Task: estimate the r2SCAN meta-GGA result for a Zn atom (bonded to 4 O at 1.93 to 2.00 Å) in InGaZnO₄ in a low-density amorphous state at 5.53 g/cm³ (defect-free, quenched sample 1) (remark: such values missed their lab check; a learned potential made the glass).
Answer: ⁶⁷Zn quadrupole coupling constant (C_Q) -15.7 MHz and electric-field-gradient (EFG) asymmetry η 0.28

Task: estimate the PBE0-D3(BJ)//ωB97X-D3(BJ) result for the gas-phase dissociative ionization e⁻ + WF3(NH2) → WF3⁺ + NH2 + 2 e⁻ (remark: not checked against measurements; a ground state's spin is unsure).
Answer: 0 K thermochemical limit for the reaction 12.07 eV

Task: estimate the PBE0-D3(BJ)//ωB97X-D3(BJ) result for gaseous PH2(SiMe3) (name: (trimethylsilyl)phosphine) (remark: not checked against measurements).
Answer: first vertical ionization energy 8.96 eV and adiabatic ionization potential 8.15 eV

Q: What does ωB97M-V without VV10//ωB97X-D3(BJ) give for gaseous ClF (name: chlorine monofluoride) (remark: not checked against measurements)?
A: The mean static electronic polarisability is 2.74 Å³.

Q: What does scalar-relativistic r2SCAN give for an isolated pair of neutral H and As atoms (lowest electronic state found, spin-unrestricted)?
A: The N_α − N_β at R = 0.6 Å is 2, the N_α − N_β at R = 0.7 Å is 2, the N_α − N_β at R = 0.8 Å is 2, the N_α − N_β at R = 0.9 Å is 2, the N_α − N_β at R = 1 Å is 2 and the N_α − N_β at R = 1.1 Å is 2.

Task: estimate the HSE06 + transition-state theory with r2SCAN prefactors result for hydrogen interstitial defect in a-In-Zn-O, In/Zn = 1/5 (150-atom sample no. 6) (remark: a learned potential made the glass; the activation energy is too high, to judge by measurements; the highest saddle's energy is only estimated).
Answer: activation energy of the defect diffusion coefficient, charge +1, 100–400 °C 0.91 eV and common logarithm of the pre-exponential diffusion constant D₀ in cm² s⁻¹, charge state +1, 100 to 400 °C -2.1

Q: What does r2SCAN+rVV10 give for the band of the symmetric N-H stretch of hydrogen-bonded NH2 bonded to Si (the lower in wavenumber of 2 such; 2 modes per cell) at the reacting site after the step N-MoF5* + NH3 → N-MoF4(NH2)* + HF (earlier: MoF6 binds at N-H and loses F as HF; one surface proton had also moved) on β-phase Si₃N₄ (0001) surface with areal densities of 6.0 NH₂/nm² and 6.0 NH/nm² (1.5 nm² cell) (remark: such values missed their lab check in r2SCAN+rVV10; the product may have lower forms)?
A: The mean harmonic wavenumber weighted by IR intensity is 3473 cm-1 and the ν̃_harm with H replaced by ²H is 2511 cm-1.

Task: estimate the HISS result for two H sitting in one O vacancy of amorphous In-Ga-Zn oxide having In:Ga:Zn = 3:2:1 (Fermi level at the conduction band minimum, against ½O2 and ½H2) (remark: a learned potential made the glass; not checked against measurements).
Answer: standard deviation of the defect formation energy across sites (q = +2) 0.40 eV and standard deviation of the defect formation energy across sites (q = 0) 0.44 eV